Calculations on beta-chromium phosphate (space group Cmcm) with LDA+U, by the generalised Bloch theorem yield a spin-spiral stabilisation energy relative to the most stable collinear order (generalised Bloch theorem) of 0.3 meV per magnetic atom.